Computed values

Calculations on AlN (F-43m, cubic) with the study of doping limits (r2SCAN, against HSE06's band edges) yield an n-type Fermi-level pinning position below the conduction band edge of -1.64 eV, a VBM-referenced Fermi energy at the hole-doping limit of 0.34 eV and a larger of the n-type and p-type doping limits of 0.34 eV. With r2SCAN, against HSE06's band edges, we obtain for a nickel dopant on a copper site in Cu3GaIn2Se6 (C2, monoclinic) a donor transition level below the conduction band minimum of 0.30 eV, a depth of the defect's deepest level from the nearer band edge of 0.30 eV, a classical capture barrier height in the configuration coordinate diagram of 1.09 eV and an acceptor-related photoluminescence band maximum ħω_max of 0.58 eV.